La2IrGe3 in No. 25 by DFT-r2SCAN -> D(E_F) with spin-orbit interaction 0.50 per eV per atom
TaFe5 in No. 65 by DFT-r2SCAN -> D(E_F) with spin-orbit interaction 0.51 per eV per atom, cohesive energy E_c including the spin-orbit interaction 5.09 eV atom⁻¹
Sr2CuAu6Sn in No. 12 by DFT-r2SCAN -> D(E_F) with spin-orbit interaction 0.35 per eV per atom
Ba2Pt4ZnGa3 in No. 115 by DFT-r2SCAN -> D(E_F) with spin-orbit interaction 0.48 per eV per atom
AuSnIrSe3 in No. 63 by DFT-r2SCAN -> D(E_F) with spin-orbit interaction 0.43 per eV per atom
AuSn in No. 62 by DFT-r2SCAN -> D(E_F) with spin-orbit interaction 0.43 per eV per atom
Ag2TeSe2 in No. 12 by r2SCAN+rVV10 -> D(E_F) with spin-orbit interaction 0.20 per eV per atom
Ba2Cu3AuAs4 in No. 115 by DFT-r2SCAN -> D(E_F) with spin-orbit interaction 0.39 per eV per atom